When vacant O site in amorphous In–Ga oxide (In:Ga = 2:1) (sample #4, 180 atoms) is calculated with HSE06 (remark: a learned potential made the glass; not checked against measurements; the RPA puts such levels lower in energy), the energy separation EC − ET for the +2/0 transition between the lowest-energy sites of the two charge states is -0.63 eV.

When the F_O defect in amorphous InGaZnO4 with a low mass density of 5.24 g cm⁻³ (on a fourfold-coordinated O site with Zn (1.99, 2.00 Å) and In (2.05, 2.16 Å) neighbors in the defect-free host) is calculated with HSE06 (relaxed in HSE06) (remark: a learned potential made the glass; not checked against measurements; one site in one model; the ion has left its site, so it's more like an interstitial near a neutral vacancy), the trap depth Ec − Et (+/-) is -0.15 eV.

When a single Ti atom adsorbed on a suspended h-BN monolayer is calculated with dielectric-dependent range-separated hybrid r2SCAN (remark: the electrons may not be bound; the conduction band edge is a weakly bound state; such values missed their lab check), the trap depth Ec − Et (0/-) is 0.42 eV.

When N_O in amorphous In-Ga-Zn-O (In:Ga:Zn = 1:2:1) (on a threefold-coordinated O site with Ga (1.82, 1.90 Å) and In (2.20 Å) neighbors in the pristine host) is calculated with HISS (remark: a learned potential made the glass; not checked against measurements, and a related check on crystals missed; a single hole may be bound too weakly; one site in one model), the donor ionization energy (+/0) is 1.57 eV, the trap depth Ec − Et (0/-) is 1.30 eV, the trap level Et − Ev (+/0) is 2.14 eV and the acceptor ionization energy (0/-) is 2.42 eV.

We ran DD-PBE0 on O_i in a-In-Ga-Zn-O (In:Ga:Zn = 1:4:1) (at a site where it rests at charge 0 as a peroxide ion, with O bonded to Ga at 1.89 Å, In at 2.11 Å, and O bonded to Ga at 1.94 Å, Zn at 2.10 Å) (remark: a learned potential made the glass; not checked against measurements, and a related check on crystals missed; a single hole may be bound too weakly; one site in one model) and found that its trap depth Ec − Et (0/-) is 1.67 eV, its trap depth Ec − Et (-/2-) is 1.92 eV, its acceptor ionization energy (0/-) is 2.46 eV and its trap level Et − Ev (-/2-) is 2.21 eV.

When substitutional N on the O site in amorphous In-Zn-O (In:Zn = 1:1) (O site originally coordinated by three Zn at 1.97, 1.98 and 2.02 Å and one In at 2.21 Å) is calculated with HSE06 (remark: a learned potential made the glass; not checked against measurements, and a related check on crystals missed; the RPA puts such levels lower in energy; one site in one model), the trap depth Ec − Et (+/-) is 0.57 eV.

We ran HSE06 on a peroxide defect formed by hole self-trapping (charge state +2) in amorphous In-Ga-Zn-O (In:Ga:Zn = 2:1:3) (on atoms near (within a few Å of) an O site of the highest valence state, which started with Zn bonds of 1.93, 1.95 and 2.00 Å and one In bond of 2.52 Å) (remark: a learned potential made the glass; not checked against measurements, and a related check on crystals missed; one site in one model) and found that its trap depth Ec − Et (2+/0) is 1.37 eV and its trap level Et − Ev (2+/0) is 0.78 eV.

We ran DD-PBE0 on substitutional N on the O site in amorphous Ga-Zn-O (Ga:Zn = 5:1) (O site, first coordination shell in the undefected structure: 3 Ga at 1.84, 1.92, 1.96 Å) (remark: a learned potential made the glass; not checked against measurements, and a related check on crystals missed; a single hole may be bound too weakly; one site in one model) and found that its donor ionization energy (+/0) is 2.52 eV, its trap depth Ec − Et (0/-) is 1.81 eV, its trap level Et − Ev (+/0) is 2.43 eV and its acceptor ionization energy (0/-) is 3.14 eV.

When an interstitial O2 molecule in amorphous In-Zn oxide (In:Zn = 2:1) (at a site beside a void where it rests at charge 0 as a triplet O2 molecule, with O bonded to Zn at 2.33 Å, and O bonded to Zn at 2.35 Å) is calculated with HSE06 (remark: a learned potential made the glass; not checked against measurements, and a related check on crystals missed; one site in one model; includes a lasting rearrangement of the glass), the trap depth Ec − Et (0/2-) is 0.71 eV, the trap depth Ec − Et (0/-) is 0.85 eV and the trap depth Ec − Et (-/2-) is 0.57 eV.

When Cl on O's site in amorphous Ga-Zn oxide (Ga:Zn = 2:1) (at an O site originally bonded to Ga at 1.85 Å, Ga at 2.03 Å, Zn at 2.12 Å, Zn at 2.15 Å) is calculated with HSE06 (remark: a learned potential made the glass; not checked against measurements; one site in one model), the trap depth Ec − Et (+/-) is -0.38 eV.

When the +2 charge state of a peroxide created by self-trapping of holes in a-In-Zn-O (In-to-Zn ratio of 1 to 3) (on atoms near (within a few Å of) an O site of the highest valence state, which started with Zn bonds of 1.91, 2.06 and 2.08 Å and one In bond of 2.15 Å) is calculated with HISS (remark: a learned potential made the glass; not checked against measurements, and a related check on crystals missed; one site in one model), the trap depth Ec − Et (2+/0) is 1.93 eV and the trap level Et − Ev (2+/0) is 1.04 eV.

When H_i defect in amorphous In-Zn oxide, cation ratio In:Zn = 1:2 (sample #7, 156 atoms) is calculated with HISS (remark: a learned potential made the glass; not checked against measurements; corrected for the glass's own relaxation), the E_CBM − ε(+1/-1) for the lowest-energy site at each q (hydride only at q = -1) is -0.64 eV and the energy separation EC − ET for the +1/-1 transition between the lowest-energy sites of the two charge states is -0.40 eV.

We ran r2SCAN on substitutional Cl on the O site in amorphous Ga-Zn-O (Ga:Zn = 1:2) (first shell of the O site before the defect is introduced: Ga at 1.85 Å, Zn at 1.97, 2.02 and 2.12 Å) (remark: a learned potential made the glass; not checked against measurements; one site in one model; the ion has left its site, so it's more like an interstitial near a neutral vacancy) and found that its trap depth Ec − Et (+/-) is -0.26 eV.

We ran HSE06 on H_i defect in amorphous In-Ga oxide, cation ratio In:Ga = 3:1 (sample #1, 180 atoms) (remark: a learned potential made the glass; not checked against measurements; the RPA puts such levels lower in energy) and found that its E_CBM − ε(+1/-1) for the lowest-energy site at each q (hydride only at q = -1) is -1.10 eV and its energy separation EC − ET for the +1/-1 transition between the lowest-energy sites of the two charge states is -0.60 eV.

We ran DD-PBE0 on N_O in amorphous In-Ga-Zn-O (In:Ga:Zn = 10:1:1) (first shell of the O site before the defect is introduced: Zn at 2.03 Å, In at 2.13, 2.16 and 2.37 Å) (remark: a learned potential made the glass; not checked against measurements, and a related check on crystals missed; one site in one model; includes a lasting rearrangement of the glass) and found that its trap depth Ec − Et (+/-) is 0.74 eV and its trap level Et − Ev (+/-) is 1.95 eV.

When N_O in amorphous In-Ga-Zn-O (In:Ga:Zn = 1:3:2) (first shell of the O site before the defect is introduced: Ga at 1.82 Å, Zn at 1.99, 2.00 and 2.02 Å) is calculated with HISS (remark: a learned potential made the glass; not checked against measurements, and a related check on crystals missed; one site in one model), the trap depth Ec − Et (+/-) is 1.62 eV and the trap level Et − Ev (+/-) is 2.08 eV.